Computed values

1. hexagonal Hf₃Ti₂Al₃ (space group P6₃/mcm, no. 193), (0001) slab: r²SCAN surface energy per unit area 1.99 J/m2
2. antiperovskite Nd₃InC, (211) slab: r²SCAN surface energy per unit area 1.18 J/m2
3. Nb5SiB2 (space group I4/mcm), (001) surface: r²SCAN surface energy per unit area 2.67 J/m2
4. orthorhombic Li₂La₂Si₃ (space group Cmcm, no. 63), (112) slab: r²SCAN surface energy per unit area 0.99 J/m2
5. orthorhombic Pd₅Au (space group Cmmm, no. 65), (001) slab: r2SCAN+rVV10 surface energy per unit area 2.01 J/m2
6. Zr8O3N (space group P2/m), (010) surface: r²SCAN surface energy per unit area 1.83 J/m2
7. wurtzite InP, (213̄0) slab: r²SCAN surface energy per unit area 0.65 J/m2; vs lab value: InP (F-43m): surface energy 0.86 J/m² (single crystal, (110) face, indentation bend fracture)
8. NaBa2O (space group Cmme), (001) surface: r2SCAN+rVV10 surface energy per unit area 0.28 J/m2
9. perovskite TmCoO₃, (001) slab, non-spin-polarized: r2SCAN+U surface energy per unit area 2.00 J/m2
10. orthorhombic BaInAs (space group Pnma, no. 62), (011) slab: r2SCAN+rVV10 surface energy per unit area 0.70 J/m2
11. Fe4GaAl3 (space group Pmmm), (010) surface: r²SCAN surface energy per unit area 1.81 J/m2
12. Mg2IrCu3 (space group R-3m), (0001) surface: r²SCAN surface energy per unit area 1.53 J/m2
13. orthorhombic K₂TeS₂ (space group Cmc2₁, no. 36), (011) slab: r2SCAN+rVV10 surface energy per unit area 0.37 J/m2
14. Cd2SiTe4 (space group I-4), (123) surface: r2SCAN+rVV10 surface energy per unit area 0.51 J/m2
15. RbScMo2O8 (space group P-3m1), (10-13) surface: r2SCAN+rVV10 surface energy per unit area 0.46 J/m2
16. cubic Zr₃AlC₄ (space group Pm3̄m, no. 221), (211) slab: r²SCAN surface energy per unit area 1.75 J/m2
17. monoclinic Y₄CuTe₈ (space group Pc, no. 7), (001) slab: r2SCAN+rVV10 surface energy per unit area 0.59 J/m2
18. monoclinic Ti₅Ru (space group C2/m, no. 12), (310) slab: r²SCAN surface energy per unit area 2.25 J/m2
19. monoclinic AgAsO₂ (space group C2, no. 5), (001) slab: r²SCAN surface energy per unit area 0.35 J/m2
20. hexagonal ScVB₄ (space group P6/mmm, no. 191), (112̄4) slab: r²SCAN surface energy per unit area 2.94 J/m2
21. cubic Nb₃Bi (space group Pm3̄n, no. 223), (310) slab: r²SCAN surface energy per unit area 1.86 J/m2
22. K2PdS2 (space group Immm), (011) surface: r2SCAN+rVV10 surface energy per unit area 0.43 J/m2
23. Tl2Se (space group P-3m1), (0001) surface: r2SCAN+rVV10 surface energy per unit area 0.22 J/m2
24. cubic ScNi (space group Pm3̄m, no. 221), (221) slab, non-spin-polarized: GGA-PBEsol surface energy per unit area 1.67 J/m2
25. orthorhombic PbZrO₃ (space group Amm2, no. 38), (010) slab: r²SCAN surface energy per unit area 1.17 J/m2
26. tetragonal Hf₄NbN₄ (space group I4/m, no. 87), (001) slab: r²SCAN surface energy per unit area 1.75 J/m2
27. monoclinic BaAu₂Cd₃ (space group C2/m, no. 12), (201̄) slab: r²SCAN surface energy per unit area 0.59 J/m2
28. Zn5SeS4 (space group I-4m2), (100) surface: r²SCAN surface energy per unit area 0.51 J/m2
29. tetragonal In₄Se (space group I4/m, no. 87), (301) slab: r2SCAN+rVV10 (remark: perhaps lowered by a distortion) surface energy per unit area 0.44 J/m2
30. tetragonal Ta₅Ga₃ (space group I4/mcm, no. 140), (111) slab: r²SCAN surface energy per unit area 2.48 J/m2
31. trigonal LuCuTe₂ (space group P3m1, no. 156), (101̄3) slab: r²SCAN surface energy per unit area 0.32 J/m2
32. orthorhombic IrCuB (space group Fdd2, no. 43), (331) slab: r²SCAN surface energy per unit area 2.00 J/m2